Within rev-vdW-DF2, the H in-diffusion saddle point for the mixed Ni–Si termination of NiSi(111) (axes b < a < c, 1.3 H atoms/nm², between its most stable site on the surface and that up to 2.15 Å deep) is found to have a lower of the two H vibrational frequencies perpendicular to the path (host atoms fixed) of 873 cm-1 and a H vibrational frequency (higher of two transverse modes, frozen lattice) of 1631 cm-1. Within DD-PBE0, substitutional N on the O site in amorphous Ga-Zn-O (Ga:Zn = 1:5) (3-fold O site, pre-defect distances 1.80/1.82 Å to Ga and 1.96 Å to Zn) (remark: a learned potential made the glass; not checked against measurements, and a related check on crystals missed; a single hole may be bound too weakly; one site in one model; includes a lasting rearrangement of the glass) is found to have an effective correlation energy U of 1.11 eV. Within r²SCAN+rVV10, an isolated slab with 8 metal-atom layers built from bulk ferroelectric Pca21 ZrO₂ in the (110) orientation (bulk P ∥ c, clean slab) (remark: not checked against measurements; the k-mesh can miss a band edge) is found to have an electron affinity measured from the bulk E_C to the mean of the two surface vacuum levels of 1.72 eV. An O atom (bonded to 2 Ga and 1 Zn; 3.62 Å from the defect) at interstitial H (charge +1; as a hydroxyl; nearest metals Zn at 2.3 Å, Ga at 2.4 Å, Zn at 2.6 Å, Zn at 2.8 Å and Ga at 3.1 Å) in amorphous Ga-Zn oxide (Ga:Zn = 2:1) was studied in r2SCAN (remark: such values missed their lab check; a learned potential made the glass), where its ¹⁷O NMR quadrupolar coupling parameter C_Q equals 5.49 MHz and its electric field gradient asymmetry parameter equals 0.47.